crystal; space group; case; method; result
HfTaIr; Pmmn; -; r2SCAN meta-GGA; "L* (CIELAB colour) 78; CIELAB a* (+ red, − green) 2; b* coordinate in CIELAB colour space 5; chroma C* 5"
C32H24N2O2; P-1; -; HSE06 hybrid DFT; "calculated minimum direct energy gap 3.24 eV; calculated E_gap with SO coupling 3.21 eV"
Cr2RhB2; Immm; -; r2SCAN meta-GGA; "Im ε_inter at ħω = 0.5 eV 17; Im ε_inter at ħω = 0.75 eV 23; Im ε_inter at ħω = 1 eV 20; Im ε_inter at ħω = 1.25 eV 32; Im ε_inter at ħω = 1.5 eV 30; Im ε_inter at ħω = 2 eV 26"
SrIr3P2; C2/m; -; r2SCAN meta-GGA; DOS(E_F) (with SOC) 0.37 per eV per atom
RbHfSe3; C2/m; -; r2SCAN+rVV10 shifted to the HSE06 gap; "589 nm refractive index for polarization 48° off the c-axis 2.21; index of refraction at 19° to the a-axis for a wavelength of 589 nm 2.59; refractive index at 589 nm for light polarized along b 2.89"
K3La2CeSe6; C2/m; -; r2SCAN+rVV10; "average net Bader charge per K atom 0.80 e; average net Bader charge per La atom 1.86 e; average net Bader charge per Ce atom 1.82 e; average net Bader charge per Se atom -1.32 e"
LiUSb2S6; P2_1/c; -; r2SCAN+rVV10; "absolute value of the nuclear quadrupole coupling constant of antimony 190 MHz; highest pure quadrupole resonance frequency of antimony 56.6 MHz"
La3Rh9Sn3Si2; P-62m; Mössbauer signal from 119Sn nuclei; r2SCAN meta-GGA; "Sn isomer shift δ (vs. CaSnO3 or SnO2) 1.51 mm/s; ΔE_Q(Sn) -0.54 mm/s; electric field gradient (EFG) V_zz at tin nuclei 6.52 ×10²¹ V/m²; η_Q(Sn) 0.15"
BaCuIn2; Cmcm; -; r2SCAN meta-GGA; "5d-projected local density of states at the Fermi level per eV per barium atom 0.49; 3d-projected local density of states at the Fermi level per eV per copper atom 0.090; 5s-projected local density of states at the Fermi level per eV per indium atom 0.053; 5p-projected local density of states at the Fermi level per eV per indium atom 0.43"
YbPo; Fm-3m; -; r2SCAN+rVV10; "single-crystal elastic constant C11 104 GPa; single-crystal elastic constant C12 7.3 GPa; single-crystal elastic constant C44 18.5 GPa"
Sr2Au4In3Al; P-4m2; -; r2SCAN meta-GGA; "average atomic basin volume of strontium from Bader analysis 20.3 Å³; average atomic basin volume of gold from Bader analysis 30.5 Å³; average atomic basin volume of indium from Bader analysis 22.0 Å³; average atomic basin volume of aluminum from Bader analysis 13.2 Å³"
β-dipotassium ditelluride; -; -; r2SCAN+rVV10 shifted to the HSE06 gap; "n_⊥c (λ = 589 nm) 2.00; refractive index along the c axis at 589 nm 3.24"